First-principles data

* Ni7Ru (P-6m2, #187): MACE-MPA-0 (machine-learned potential) G_Hill 90.06 GPa, Young's modulus (Voigt–Reuss–Hill average) 236.6 GPa, highest Gamma-point phonon wavenumber of the calculated cell 261.9 1/cm, enthalpy of mixing ΔH_mix with respect to pure P63/mmc ruthenium and P63/mmc nickel 53.46 meV per atom, Poisson's ratio (Voigt–Reuss–Hill average) 0.313, vL (polycrystal) 5.950 km s⁻¹
* ordered Sn0.4Ge0.6S0.2Te0.8 (Cm, #8): PET-MAD-S 1.6 (machine-learned potential) G_Hill 14.99 GPa, Young's modulus (Voigt–Reuss–Hill average) 37.11 GPa, Poisson's ratio (Voigt–Reuss–Hill average) 0.237, vL (polycrystal) 2.805 km s⁻¹, isotropic aggregate VS 1.646 km s⁻¹, elastic Debye temperature θD 174.9 K
* AlPTe2Se2 (P1): DFT (PBEsol) G_Hill 12.18 GPa, Young's modulus (Voigt–Reuss–Hill average) 30.62 GPa, Poisson's ratio (Voigt–Reuss–Hill average) 0.257, vL (polycrystal) 2.844 km s⁻¹, isotropic aggregate VS 1.626 km s⁻¹, elastic Debye temperature θD 176.5 K
* ordered ZrW0.5Mo1.5 (R-3m, #166): PET-OMat-S (machine-learned potential) G_Hill 61.23 GPa, Young's modulus (Voigt–Reuss–Hill average) 165.6 GPa, elastic stiffness c11 269.5 GPa, elastic stiffness c12 145.3 GPa, elastic stiffness c13 140.8 GPa, elastic stiffness c33 287.7 GPa